According to r2SCAN, BaSnCl₄ (Amm2, no. 38) has an E_form of -2.02 eV per atom.
According to r2SCAN, KAu(IO₃)₄ (P1, no. 1) has an E_form of -0.46 eV per atom.